Computed values

According to r²SCAN, HoTi3Sn (I4/mmm) (remark: 4f levels left out) has a calculated band gap of 0.00 eV.

At the r²SCAN level, CuHfF₂ (copper hafnium fluoride) (No. 123) shows a calculated band gap of 0.00 eV.

At the HSE06 level, GdNiO2 (C2/m) shows a calculated band gap of 2.72 eV.

At the HSE06 level, B₄F₈O₅Sb₂ (No. 1) shows a calculated band gap of 6.55 eV.

At the r2SCAN+rVV10 level, Ba5Sb4 (Cmce) shows a calculated band gap of 0.45 eV.

At the r²SCAN level, FeSi₂ (iron silicide) (No. 225) shows a calculated band gap of 0.00 eV. In experiments on FeSi2 (β, Cmce), the band gap is 0.85 eV (direct, approximate).

At the r2SCAN+rVV10 level, Mo3As5 (Cm) shows a calculated band gap of 0.00 eV.

According to GW (G0W0@r2SCAN), Cs₁₀Pb₅Rb₂S₄Sn₃Ti (No. 1) (start: r²SCAN) has a calculated band gap of 1.73 eV.

At the HSE06 level, Sr2LaTaO6 (P21/c) shows a calculated band gap of 5.32 eV.

According to G0W0 with spin-orbit coupling, ordered Bi₂Te₀.₅S₂.₅ (No. 12) has a calculated band gap of 0.39 eV.

According to HSE06, LaAuSe (lanthanum gold selenide) (No. 62) has a calculated band gap of 0.21 eV.

According to HSE06, ordered ThTe₀.₅S₀.₅ (No. 194) has a calculated band gap of 0.00 eV.

At the r²SCAN level, SrZr3CS5 (Cmcm) shows a calculated band gap of 1.30 eV.

According to r²SCAN, V₅GaSb₂ (vanadium gallium antimonide) (No. 140) has a calculated band gap of 0.18 eV.

At the HSE06 level, ordered Mg₀.₂₅Hg₀.₂₅Zn₀.₅Te (No. 82) shows a calculated band gap of 1.78 eV.

At the r²SCAN level, Sr₂TaP₂ (strontium tantalum phosphide) (No. 12) shows a calculated band gap of 0.00 eV.

According to HSE06, LN-type O₃SnZn has a calculated band gap of 3.20 eV. In experiments on it, the band gap is 3.4 eV.

According to r²SCAN, V4InSn7 (Amm2) has a calculated band gap of 0.00 eV.

At the HSE06 level, La₂MgO₆Si (No. 148) shows a calculated band gap of 5.42 eV.

According to r2SCAN+rVV10, RuTeS (P21/c) has a calculated band gap of 0.93 eV.

According to r²SCAN, VCoAl2 (P4/mmm) has a calculated band gap of 0.00 eV.

According to r²SCAN, BaMnSbSe4 (P21/c) has a calculated band gap of 0.58 eV.

According to HSE06, layered hexagonal AlN has a calculated band gap of 4.74 eV. When AlN (phase not stated) is measured, the band gap is 6.28 eV (5 K, direct, optical absorption).

At the HSE06 level, Pb₃TiO₅ (lead titanium oxide) (No. 4) shows a calculated band gap of 3.51 eV.